DFT results

With r2SCAN meta-GGA, we obtain for W on Hf's site next to a vacancy of O in monoclinic HfO2 (P21/c) (on the O site with 4 Hf neighbours at a mean 2.20 Å, net spin 2 μB at charge 0 and 3 μB at charge -1, in a metastable form at charge -1) (remark: from an extrapolated curve; such values missed their lab check) an energy released on relaxing charge state -1 from the equilibrium geometry of charge state 0 to its own of 0.69 eV and a Huang–Rhys factor for lattice relaxation after the charge-state change 0 → -1, evaluated in charge state -1 of 20.
Calculations on the band of the O-H stretch of weakly hydrogen-bonded OH bonded to two Zn (one mode per cell) at the reacting site before the step O-SiH3* + H2O → O-SiH2(OH)* + H2 (earlier: SiH3(NiPr2) binds at O-H and loses NiPr2 as HNiPr2) on amorphous InGaZnO4 with 6.9 OH/nm² (cell covering 1.2 square nanometres) with r²SCAN+rVV10 (remark: not checked against measurements; one small patch, and a learned potential made the glass) yield a surface-normal component of the infrared intensity per cell of 15 km/mol.
With DFT (PBEsol), we obtain for the band of the Hf-Cl stretch of Cl bonded to Hf (mixed with the Hf-O stretch of OH bonded to Hf and Si; the lower in wavenumber of 2 such; one mode per cell) at the reacting site after the step O-HfCl3* + MeOH → O-HfCl2(OMe)* + HCl (earlier: HfCl4 binds at O-H and loses Cl as HCl) on OH-terminated α-cristobalite SiO2(101) with 4.9 single Si-OH groups per nm² (cell covering 1.6 square nanometres) (remark: not checked against measurements; the product may have lower forms; less sure, as it couples to atoms that were held) a surface-normal component of the infrared intensity per cell of 4.8 km/mol.
Calculations on the reaction Ir(EtCp)(chd)* + O* → Ir(chd)* + cyclo[C(CH2CH3)(O)CHCHCHCH]* on Ir(111) precovered with 5.0 O per nm² (1.61 nm² cell, chd: 1,3-cyclohexadiene) with RPBE//rev-vdW-DF2 (remark: an adsorbed state may be short-lived; the path may rise further; only an estimate, as no saddle converged) yield an activation barrier from reactants adsorbed at infinite separation of 1.63 eV.